Crystal	Space group	Functional	Result
In3Ga2P2As3	R3m	SevenNet-l3i5 (machine-learned potential)	elastic constant C44 25.15 GPa; Poisson's ratio (Hill average) 0.282; Vickers hardness (empirical estimate) 4.359 GPa
SrCaAsBr	P4/mmm	PET-OMAD-S+D3(BJ) (machine-learned potential)	elastic constant C44 16.90 GPa; Poisson's ratio (Hill average) 0.231; longitudinal speed of sound in a polycrystal 4.113 km/s; transverse speed of sound in a polycrystal 2.434 km/s; elastic Debye temperature 267.4 K
MoSi2C3	P3m1	SevenNet-0 (machine-learned potential)	elastic constant C44 47.44 GPa
RbKBr2	P4/mmm	SevenNet-l3i5 (machine-learned potential)	elastic constant C44 2.75 GPa; Poisson's ratio (Hill average) 0.317; longitudinal speed of sound in a polycrystal 2.619 km/s; transverse speed of sound in a polycrystal 1.356 km/s; elastic Debye temperature 138.0 K
MoCrC2	P-3m1	SevenNet-0 (machine-learned potential)	elastic constant C44 110.6 GPa; Poisson's ratio (Hill average) 0.343; longitudinal speed of sound in a polycrystal 7.165 km/s; transverse speed of sound in a polycrystal 3.507 km/s; elastic Debye temperature 550.1 K
ordered Hf0.875Zr0.125C	P4/mmm	PET-OMat-S (machine-learned potential)	elastic constant C44 151.4 GPa; Poisson's ratio (Hill average) 0.211
TaVN	P4/nmm	PET-OMat-S (machine-learned potential)	elastic constant C44 99.05 GPa; Poisson's ratio (Hill average) 0.291; longitudinal speed of sound in a polycrystal 6.188 km/s; transverse speed of sound in a polycrystal 3.358 km/s; elastic Debye temperature 490.5 K
SnSi3C4	R3m	PET-OMAD-S (machine-learned potential)	elastic constant C44 115.9 GPa; Poisson's ratio (Hill average) 0.206; Vickers hardness (empirical estimate) 20.51 GPa; longitudinal speed of sound in a polycrystal 9.061 km/s; transverse speed of sound in a polycrystal 5.516 km/s; elastic Debye temperature 799.7 K